Computed values

NaCl-type HgO by r2SCAN+D3(BJ) => D$_{calc}$ 12.55 g cm⁻³, mean nearest-neighbor separation 2.429 Å, unit cell dimension a 4.857 Å, minimum Hg–neighbor distance d$_{min}$ 2.429 Å; vs measured: HgO (Pnma): density 11.14 g/cm³ (293 K, red form)
TiMg$_2$SiO$_6$ (R3) by hybrid DFT (HSE06) => theoretical energy gap 5.06 eV
SnMgPb$_4$Te$_6$ (P$\bar{3}$m1) by DFT (PBE) => D$_{calc}$ 7.168 g cm⁻³, mean nearest-neighbor separation 3.198 Å, unit cell dimension a 4.554 Å, lattice parameter c 22.41 Å, Mg-site bond length averaged over the 6 nearest neighbours 3.067 Å
Y$_5$LaO$_9$ (Cm), -0.8% equibiaxial strain in (001) by DFT (LDA) => theoretical energy gap 3.72 eV
K$_2$TeO$_3$ (P$\bar{3}$), -1.5% equibiaxial strain in (0001) by LAK => theoretical minimum vertical band gap 4.129 eV
NbTaP$_2$ (Pc) by DFT (PBE) (remark: doubtful: it includes the strain energy of another functional's geometry) => ΔE$_f$ -1.00 eV/atom
Ti$_4$ZrN$_5$ (Immm), at 1.5 gigapascals by DFT (PBEsol) => V/N 9.8 Å^3/atom
Sn2S3Se (Ima2), +1% biaxial strain in the (001) plane by HSE06@PBE => theoretical minimum vertical band gap 1.501 eV
SnHfSr$_2$O$_6$ (I4/m), +2% uniaxial deformation along [110], cell otherwise fixed by DFT (LDA) => elastic strain energy 4.666 meV per atom, applied uniaxial stress (σ > 0 for tension) 5.625 GPa
SbGaN$_2$ (P3m1) by GW (G0W0@PBEsol) => theoretical energy gap 0.55 eV
TaPO (P2$_1$/c) by MACE-MPA-0 (machine-learned potential) (remark: without LO-TO splitting) => maximum zone-center phonon frequency (no LO-TO splitting) 420 1/cm
Ni$_4$PtFe$_5$ (P4/mmm) by DFT (r2SCAN) => D(E) averaged from about 0.2 eV below to about 0.2 eV above E$_F$ 0.603 states/eV per atom, spin polarization near E$_F$ -53.63 %, largest on-site spin moment 2.995 μB